VTi2Si3C6 [P3m1], at 2 GPa by DFT-r2SCAN -> near-Fermi-level density of states (DOS, window half-width ≈ 0.4 eV) 0.273 states/eV per atom
Ir4SiGe [Pmn2_1], +1.8% shear strain between [100] and [001] by HISS -> near-Fermi-level density of states (DOS, window half-width ≈ 0.4 eV) 0.298 states/eV per atom, strain energy per atom 1.839 meV per atom, shear component of the stress tensor 2.445 GPa
PtV2Se6 [C2/m], spins ferromagnetic by OFR2 -> near-Fermi-level density of states (DOS, window half-width ≈ 0.4 eV) 0.446 states/eV per atom, spin polarisation of the electronic states near the Fermi level 49.68 %, maximum site-projected spin moment 1.258 μ_B
TaV3B4 [Pm] by DFT (LDA) -> near-Fermi-level density of states (DOS, window half-width ≈ 0.4 eV) 0.317 states/eV per atom
UPdSb2 [P4/nmm] by PBEsol+SOC -> near-Fermi-level density of states (DOS, window half-width ≈ 0.4 eV) 1.457 states/eV per atom, maximum site-projected spin moment 1.419 μ_B, maximum magnitude of the site-projected orbital moment 2.449 μ_B
Y2Pt [Pnma] by TPSS -> near-Fermi-level density of states (DOS, window half-width ≈ 0.4 eV) 0.947 states/eV per atom
VMo3S7Te [P3m1], on the lattice of TaMo3S7Te by rev-vdW-DF2 -> near-Fermi-level density of states (DOS, window half-width ≈ 0.4 eV) 0.258 states/eV per atom, spin polarisation of the electronic states near the Fermi level -14.79 %, maximum site-projected spin moment 0.614 μ_B
PtNi8 [I4/mmm], no spin by N12 -> near-Fermi-level density of states (DOS, window half-width ≈ 0.4 eV) 2.269 states/eV per atom, relative energy E_rel (FM-initialized state taken as zero) 37.25 meV per Ni atom
Ti3ZrC3 [Cmcm] by DFT (LDA) -> near-Fermi-level density of states (DOS, window half-width ≈ 0.4 eV) 0.461 states/eV per atom
Zr2W3TiC6 [P4mm], +2% biaxial strain in the (100) plane, other dimensions held by r²SCAN-L -> near-Fermi-level density of states (DOS, window half-width ≈ 0.4 eV) 0.397 states/eV per atom
Ba3SrAu2O [Cmme] by optB88-vdW -> near-Fermi-level density of states (DOS, window half-width ≈ 0.4 eV) 0.740 states/eV per atom
Pt2Al [Pnma], +2.4% biaxial strain in the (010) plane by optPBE-vdW -> near-Fermi-level density of states (DOS, window half-width ≈ 0.4 eV) 0.369 states/eV per atom
Ni7PtSn8 [P-3m1], -2.25% uniaxial strain along [1-100], other dimensions held by DFT-PBEsol -> near-Fermi-level density of states (DOS, window half-width ≈ 0.4 eV) 0.447 states/eV per atom, strain energy per atom 5.148 meV per atom, axial stress under uniaxial loading (tensile positive) -4.382 GPa
Ir6LiAl5 [Cmmm], +1.5% uniaxial strain along [001] by r²SCAN+rVV10 -> near-Fermi-level density of states (DOS, window half-width ≈ 0.4 eV) 0.185 states/eV per atom
MnFe3 [Pmma] by DFT-HSE06 -> near-Fermi-level density of states (DOS, window half-width ≈ 0.4 eV) 0.417 states/eV per atom, spin polarisation of the electronic states near the Fermi level -52.11 %, maximum site-projected spin moment 3.578 μ_B
AsO2 [Pmna], at 6 GPa by vdW-DF-C09 -> near-Fermi-level density of states (DOS, window half-width ≈ 0.4 eV) 0.040 states/eV per atom